DFT results

formula & symmetry & case & theory & remark & result \\
\hline
HZO & Pc & (Y$_{Hf}$–W$_{Hf}$) defect complex, polar orthorhombic phase, Hf and Zr in alternate (001) planes, charge -1, spin 1, about C1 symmetry, nucleus: Zr with 7 O at 2.04 to 2.31 Å, 3.43 Å from the atom with the most spin & PBEsol on HSE06 geometries & not checked against measurements & quadrupole coupling eQVzz/h of ⁹¹Zr -19.2 MHz \\
monoclinic ZrO2 & P21/c & Ti on Zr's site next to interstitial O, charge -1, spin 1/2, about C1 symmetry, nucleus: Zr with 8 O at 2.07 to 2.35 Å, 2.13 Å from the atom with the most spin & r2SCAN on HSE06 geometries & this charge is never the stable one & quadrupole coupling eQVzz/h of ⁹¹Zr 24.9 MHz; net spin on the atom (in its Voronoi cell) -0.016 electrons \\